Formula  Space group  lab value  Functional  Remark  Result
TlSbS$_{2}$  C2/c  -  PBE  -  electron effective mass in the lightest direction 0.592 m₀; heaviest principal electron mass 0.971 m₀; electron effective mass for density of states calculations 2.538 m₀; energy separation to the next conduction band at the CBM 0.13 eV; smallest principal effective mass of holes 0.453 m₀; m$_{h}$* along the heaviest direction 1.068 m₀
Ca3SbN  P63/mmc  -  r2SCAN  -  electron effective mass in the lightest direction 0.41 m₀; heaviest principal electron mass 0.49 m₀; electron effective mass for density of states calculations 0.66 m₀; energy separation to the next conduction band at the CBM 0.00 eV; smallest splitting between the lowest and next conduction bands near the conduction band minimum 0.00 eV; energy of the lowest opposite-spin conduction state above the conduction band minimum 0.00 eV
half-Heusler YAuSn  F-43m  -  r2SCAN  -  electron effective mass in the lightest direction 0.39 m₀; heaviest principal electron mass 0.39 m₀; electron effective mass for density of states calculations 1.39 m₀; energy separation to the next conduction band at the CBM 2.12 eV; smallest splitting between the lowest and next conduction bands near the conduction band minimum 2.06 eV; smallest principal effective mass of holes 0.35 m₀
LiSi$_{6}$S  R-3m  -  r2SCAN+rVV10  -  electron effective mass in the lightest direction 0.24 m₀; heaviest principal electron mass 3.64 m₀; electron effective mass for density of states calculations 1.98 m₀; energy separation to the next conduction band at the CBM 0.24 eV; smallest splitting between the lowest and next conduction bands near the conduction band minimum 0.19 eV; energy of the lowest opposite-spin conduction state above the conduction band minimum 0.00 eV
RbPb$_{4}$CuTe$_{5}$  I-4  -  r2SCAN  -  electron effective mass in the lightest direction 0.16 m₀; heaviest principal electron mass 0.75 m₀; electron effective mass for density of states calculations 1.17 m₀; energy separation to the next conduction band at the CBM 0.29 eV; smallest splitting between the lowest and next conduction bands near the conduction band minimum 0.13 eV; smallest principal effective mass of holes 1.87 m₀
Tl$_{2}$CaO$_{2}$  R-3m  -  r2SCAN  -  electron effective mass in the lightest direction 0.50 m₀; heaviest principal electron mass 2.23 m₀; electron effective mass for density of states calculations 1.89 m₀; energy separation to the next conduction band at the CBM 0.55 eV; smallest splitting between the lowest and next conduction bands near the conduction band minimum 0.40 eV; smallest principal effective mass of holes 0.64 m₀
TlInI$_{2}$  Amm2  -  a calculation of effective masses (r2SCAN on HSE06+D3's structure, without spin-orbit coupling)  -  electron effective mass in the lightest direction 0.19 m₀; heaviest principal electron mass 0.49 m₀; electron effective mass for density of states calculations 0.44 m₀; energy separation to the next conduction band at the CBM 0.89 eV; smallest splitting between the lowest and next conduction bands near the conduction band minimum 0.71 eV; average effective mass of holes 0.52 m₀
Tl$_{2}$ZnSe$_{2}$S$_{2}$  C2  -  r2SCAN  -  electron effective mass in the lightest direction 0.08 m₀; heaviest principal electron mass 0.17 m₀; electron effective mass for density of states calculations 0.11 m₀; energy separation to the next conduction band at the CBM 1.06 eV; smallest splitting between the lowest and next conduction bands near the conduction band minimum 0.96 eV; smallest principal effective mass of holes 0.12 m₀
Li$_{2}$TeI$_{6}$  R-3  -  r2SCAN+rVV10  -  electron effective mass in the lightest direction 1.68 m₀; heaviest principal electron mass 3.76 m₀; electron effective mass for density of states calculations 8.74 m₀; energy separation to the next conduction band at the CBM 0.12 eV; smallest splitting between the lowest and next conduction bands near the conduction band minimum 0.00 eV; smallest principal effective mass of holes 1.66 m₀
SiSbH  Cmc2$_{1}$  -  r2SCAN+rVV10  -  electron effective mass in the lightest direction 0.17 m₀; heaviest principal electron mass 0.72 m₀; electron effective mass for density of states calculations 0.35 m₀; energy separation to the next conduction band at the CBM 1.49 eV; smallest splitting between the lowest and next conduction bands near the conduction band minimum 1.27 eV; smallest principal effective mass of holes 0.32 m₀
InTe  P6$_{3}$/mmc  InTe (tetragonal, I4/mcm): electron mass 0.09 m_e, hole mass 0.26 m_e  a calculation of effective masses (r2SCAN on LDA's structure, without spin-orbit coupling)  -  electron effective mass in the lightest direction 0.23 m₀; heaviest principal electron mass 0.29 m₀; electron effective mass for density of states calculations 0.60 m₀; energy separation to the next conduction band at the CBM 0.58 eV; smallest splitting between the lowest and next conduction bands near the conduction band minimum 0.47 eV; average effective mass of holes 0.25 m₀
KLiAl2Sb2  P3m1  -  r2SCAN  -  electron effective mass in the lightest direction 0.24 m₀; heaviest principal electron mass 2.29 m₀; electron effective mass for density of states calculations 2.10 m₀; energy separation to the next conduction band at the CBM 0.52 eV; smallest splitting between the lowest and next conduction bands near the conduction band minimum 0.09 eV; smallest principal effective mass of holes 0.16 m₀
InBr  P213  -  a calculation of effective masses (r2SCAN on HSE06+D3's structure, without spin-orbit coupling)  -  electron effective mass in the lightest direction 0.75 m₀; heaviest principal electron mass 0.75 m₀; electron effective mass for density of states calculations 3.96 m₀; energy separation to the next conduction band at the CBM 0.00 eV; smallest splitting between the lowest and next conduction bands near the conduction band minimum 0.00 eV; average effective mass of holes 0.84 m₀
BiSbO$_{2}$I$_{2}$  P4mm  -  r2SCAN+rVV10  -  electron effective mass in the lightest direction 0.20 m₀; heaviest principal electron mass 21.77 m₀; electron effective mass for density of states calculations 0.78 m₀; energy separation to the next conduction band at the CBM 0.76 eV; smallest splitting between the lowest and next conduction bands near the conduction band minimum 0.64 eV; smallest principal effective mass of holes 0.58 m₀
K$_{2}$Ce(BO$_{3}$)$_{2}$  R-3m  -  r2SCAN  or more  electron effective mass in the lightest direction 50 m₀; heaviest principal electron mass 50 m₀
PdIBr  Pc  -  r2SCAN+rVV10  -  electron effective mass in the lightest direction 0.37 m₀; heaviest principal electron mass 0.78 m₀; electron effective mass for density of states calculations 0.79 m₀; energy separation to the next conduction band at the CBM 0.52 eV; smallest splitting between the lowest and next conduction bands near the conduction band minimum 0.16 eV; smallest principal effective mass of holes 0.77 m₀